perovskite SrTiO3 with 3 Sr replaced by Nd and 3 Ti by Al in a supercell of 8 formula units (single quasirandom supercell with P1 symmetry at zero stress) was studied in r²SCAN+rVV10 (remark: not checked against measurements), where its mean Sr–X distance (X = bonded atom) equals 2.687 Å, its d_min of Sr bonds equals 2.506 Å, its effective coordination number (ECoN) of Sr equals 10.8, its maximum Sr displacement from the ideal position equals 0.13 Å, its mean Nd–X distance (X = bonded atom) equals 2.592 Å and its d_min of Nd bonds equals 2.458 Å.